Calculated properties

Task: estimate the TASK result for H interstitial near the Si(111) interface with Si3N4 (depth of 0.6 Å in amorphous Si3N4 from interface 1, 1 N neighbor(s) in charge state +1, 1 Si neighbor(s) in charge state -1) (remark: one site in one model; one charge is only metastable; the glass itself may hold the carrier; its rebonding leaves an atom further out short of a bond; the same calculation in HSE06 missed its lab check).
Answer: Fermi energy relative to the Si VBM at which charge states 0 and -1 are equally stable -0.29 eV

Task: estimate the HISS result for H interstitial near the Si(001) interface with HfSiO4 (3.7 Å into Si, measured from interface 1, the upper (001) Si face in contact with HfSiO4, 2 Si bonds (q = +1), 1 Si bonds (q = -1)) (remark: one site in one model; its depth differs with its charge; the same calculation in HSE06 missed its lab check).
Answer: Fermi energy relative to the Si VBM at which charge states +1 and -1 are equally stable 0.59 eV